Calculated properties

HSE06 predicts that Mg₂Pb₃ (R3̄m) (+3.6% shear strain between [0001] and [11-20]) has a theoretical bandgap of 0.00 eV. MACE-MPA-0 (machine-learned potential) predicts that YZr₂Au (P4mm) has a volume of 23.7 A^3/atom.